1. Mo3Te2Se4 (space group P3m1): r2SCAN+rVV10 polar double-well depth (upper bound) 38.5 meV per atom, energy difference ΔE (non-polar reference minus polar structure) 38.5 meV per atom